Computed values

## Ti₃Nb₂Al₂C₃ (R3̄m, #166), Ti_Nb⁰, cell size N_atoms = 40
HSE results
density of states N(E) averaged over approximately E_F ± 0.4 eV: 0.273 states/eV per atom

## La₁₄AlSn (P4/mmm, #123), Heᵢ⁰, cell size N_atoms = 32
r²SCAN+SOC results
density of states N(E) averaged over approximately E_F ± 0.4 eV: 1.232 states/eV per atom

## ScNbC₂ (P6₃/mmc, #194), W_Sc, 1 in every 8 substituted
HSE results
density of states N(E) averaged over approximately E_F ± 0.4 eV: 0.268 states/eV per atom

## MgRh₂ (Fd3̄m, #227)
optB88-vdW results
density of states N(E) averaged over approximately E_F ± 0.4 eV: 1.055 states/eV per atom

## Mg₃Y₃IrPt₂ (P31m, #157), Irᵢ⁰, cell size N_atoms = 27
mBEEF results
density of states N(E) averaged over approximately E_F ± 0.4 eV: 0.575 states/eV per atom

## Zr6Al2P (P-62m)
HSE results
density of states N(E) averaged over approximately E_F ± 0.4 eV: 0.570 states/eV per atom
Hill-averaged shear modulus G_H: 62.21 GPa
Hill Young's modulus E_H: 159.9 GPa
C11: 209.6 GPa
C12: 54.27 GPa
C13: 109.9 GPa

## Y₆Pd₃In₂₂Sn₂ (P2, #3), pair arrangement: intermediate
r²SCAN results
density of states N(E) averaged over approximately E_F ± 0.4 eV: 0.373 states/eV per atom
defect–defect interaction energy (negative if attractive): 0.262 eV

## MgLa₄Co (F4̄3m, #216), Fe_Co, 1 in every 4 substituted
GGA-PBEsol results
density of states N(E) averaged over approximately E_F ± 0.4 eV: 1.134 states/eV per atom

## Ba₂RuFeO₆ (Fm3̄m, #225), Ir_Fe, 1 in every 4 substituted
WC results
remark: not the ground state; doubtful: the cells may be in different spin or electronic states, so their differences needn't come from the stated change
density of states N(E) averaged over approximately E_F ± 0.4 eV: 0.401 states/eV per atom
spin polarization around the Fermi energy: 17.87 %
total spin magnetic moment of the cell: 20.32 μ_B

## Nb₅Si₄ (P6₃/mcm, #193), Bᵢ⁰, cell size N_atoms = 36
HISS results
density of states N(E) averaged over approximately E_F ± 0.4 eV: 0.417 states/eV per atom

## LaMnAl₃ (Pm3̄m, #221), Nᵢ⁰, cell size N_atoms = 40
r²SCAN+SOC results
density of states N(E) averaged over approximately E_F ± 0.4 eV: 0.312 states/eV per atom

## Pd9Cu2Bi (P4/mmm), neutral Pd vacancy (site 3 of 4), 24-atom cell
r²SCAN+D3(BJ) results
density of states N(E) averaged over approximately E_F ± 0.4 eV: 0.779 states/eV per atom

## Cr3Si-type Nb₃Rh, W_Nb, 1 in every 24 substituted
GGA-PBEsol results
density of states N(E) averaged over approximately E_F ± 0.4 eV: 0.931 states/eV per atom

## Ta4NbV3C8 (Pmm2), neutral Ta vacancy (site 1 of 3), 32-atom cell
SOGGA results
density of states N(E) averaged over approximately E_F ± 0.4 eV: 0.370 states/eV per atom

## Li₂OsCl₆ (R3̄, #148), Ta_Os, 1 in every 4 substituted
PBEsol+SOC results
density of states N(E) averaged over approximately E_F ± 0.4 eV: 0.340 states/eV per atom
total spin magnetic moment of the cell: 3.492 μ_B
highest spin magnetic moment among all atomic sites: 0.851 μ_B
largest absolute orbital contribution to an atom's magnetic moment: 0.362 μ_B

## YPdGa₂ (Cmcm, #63), Pd_Y⁰, cell size N_atoms = 32
HSE results
density of states N(E) averaged over approximately E_F ± 0.4 eV: 0.361 states/eV per atom

## TaIr (Pmma, #51), Ge_Ir (site 1 of 2), 1 in every 12 substituted
GGA-PBEsol results
density of states N(E) averaged over approximately E_F ± 0.4 eV: 0.720 states/eV per atom

## Ru2CoCu4Al (R3m), Zn substituting for Al, 1 in 4
GGA-PBEsol results
density of states N(E) averaged over approximately E_F ± 0.4 eV: 0.824 states/eV per atom
spin polarization around the Fermi energy: -14.41 %
total spin magnetic moment of the cell: 8.823 μ_B
highest spin magnetic moment among all atomic sites: 1.594 μ_B

## MgSc3Pt2 (Pmc21), neutral Pt vacancy (next to 4 Mg and 5 Sc), 24-atom cell
GGA-PBEsol results
density of states N(E) averaged over approximately E_F ± 0.4 eV: 0.915 states/eV per atom

## FePt₂ (I4₁/amd, #141)
HISS results
density of states N(E) averaged over approximately E_F ± 0.4 eV: 0.331 states/eV per atom
spin polarization around the Fermi energy: -2.48 %
highest spin magnetic moment among all atomic sites: 3.513 μ_B

## Y₆AsSb₅ (C2/m, #12)
GGA-PBEsol results
density of states N(E) averaged over approximately E_F ± 0.4 eV: 0.169 states/eV per atom

## WNi2 (P6/mmm), neutral W vacancy, 36-atom cell
r²SCAN results
density of states N(E) averaged over approximately E_F ± 0.4 eV: 1.070 states/eV per atom

## alpha-TiAu, Ag_Au, 25% Ag doping
mBEEF results
density of states N(E) averaged over approximately E_F ± 0.4 eV: 0.550 states/eV per atom

## B2 FeSi
HSE results
density of states N(E) averaged over approximately E_F ± 0.4 eV: 0.098 states/eV per atom